Calculated properties

LuYSrF8 (C2/c, monoclinic) was studied in r²SCANh (remark: doubtful: it includes the strain energy of another functional's geometry), where its energy relative to the C2 ordering equals -0.262 meV per atom.